Mg2Hg2Se3Te in P3m1, ε_biax = +2% in the (0001) plane by HSE06 hybrid DFT => calculated electronic band gap 0.81 eV
KLaSSe in R3m by MS2 => calculated electronic band gap 2.67 eV
Sn2PAs in R3m by r2SCAN meta-GGA => D_calc 4.308 g/cm3, average nearest-neighbor distance 2.573 Å, cell parameter a 4.023 Å, lattice constant c 28.33 Å, average distance from the Sn site to its 4 nearest neighbors 2.793 Å
Pt2Pd2Zn in C2/m by DFT (PBEsol) => atomic volume 14.5 Å³ per atom
Eu2Cu2In in Immm by DFT (PBEsol) => lowest ω_opt(Γ) (< 0 if imaginary) 86.36 cm-1
BaCu4As2 in R-3m by PET-OMat-S (machine-learned potential) => lowest ω_opt(Γ) (< 0 if imaginary) 58.10 cm-1
HfAg2 in P4/nmm, pressurized to 7.5 GPa by BLYP => lowest ω_opt(Γ) (< 0 if imaginary) 65.19 cm-1
Mg7ZnSn4 in P-43m by HSE06 hybrid DFT => bulk elastic modulus 45 GPa
Li3TaTe4 in P-43m by mBJ => hole effective mass mh* harmonically averaged over directions 1.393 m_0
hexagonal Co2Ge in P63/mmc by HSE12 => calculated electronic band gap 0.00 eV; vs measured: band gap 0 eV (hexagonal, metallic, no gap)
Ge5Si in P-3m1 by DFT (PBEsol) (remark: without LO-TO splitting) => maximum zone-center phonon frequency (no LO-TO splitting) 384 cm-1
TiZr2Al in I4/mmm by DFT (PBEsol) => θD^el 390.0 K
LiCdSeCl in R3m by r2SCAN meta-GGA (remark: doubtful: two programs disagree under PBEsol) => lattice constant c 20.00 Å
YCuSnS3 in P21/m by SevenNet-l3i5 (machine-learned potential) => lowest ω_opt(Γ) (< 0 if imaginary) 43.77 cm-1
HfZrGe2O8 in I-4m2, ε_biax = +0.8% in the (100) plane by PET-MAD-S 1.6 (machine-learned potential) => atomic volume 11.8 Å³ per atom
Hf3NbAl2 in P-3m1 by MACE-MPA-0 (machine-learned potential) => bulk elastic modulus 144 GPa
Cu2CdSnTe4 in I-42m, +1.5% uniaxial strain along [100] by r2SCAN+rVV10 => atomic volume 29.8 Å³ per atom
RuGa2 in Fddd by PBEsol+DMFT => maximum dynamically screened moment of a d shell in the paramagnetic state 0.000 μB, largest instantaneous d-shell magnetic moment 1.461 μB
In2Ga3As3Sb2 in R3m by SOGGA => atomic volume 27.0 Å³ per atom
Hf3NbPd2 in P4mm by r2SCAN+rVV10 => atomic volume 18.6 Å³ per atom
Ba3GaO4F in I4/mcm by vdW-DF3-opt2 => atomic volume 16.9 Å³ per atom
MgZn2S2Se in I-4m2 by PET-MAD-S 1.6 (machine-learned potential) => atomic volume 21.6 Å³ per atom
MgCd2ZnSe4 in Pm, pressurized to 0.5 GPa by r2SCAN meta-GGA (remark: without LO-TO splitting) => maximum zone-center phonon frequency (no LO-TO splitting) 282 cm-1
PbSiGe2 in C2/m, ε_[010] = +2%, uniaxial by DFT (PBEsol) => lowest ω_opt(Γ) (< 0 if imaginary) 29.59 cm-1